Calculated properties

According to DD-PBE0 on HSE06 geometries, Al(Si)-B(C) in 4H-SiC (4H polytype, charge +1, spin 1/2, on the hexagonal site of Si and the quasi-cubic site of C, about Cs symmetry, nucleus: C with 4 Si at 1.89 to 1.91 Å, 2.85 Å from the atom with the most spin, mean of 2 alike) (remark: this charge is never the stable one; probably depends on the cell's size) has an isotropic ¹³C hyperfine coupling a of 4.93 MHz, an axial ¹³C hyperfine coupling b (A∥ = a + 2b) of 3.82 MHz and a net spin on the atom (in its Voronoi cell) of 0.034 electrons.